Q: What does r²SCAN+rVV10 give for tBuNH2 adsorbed on bare Ir(111) (coverage 0.98 per nm², intact)?
A: The closest bonding distance of adsorbate N to surface Ir is 2.17 Å, the largest change in C–N bond distance upon adsorption is 0.035 Å and the largest change in d(C–C) from the free to the adsorbed molecule is -0.015 Å.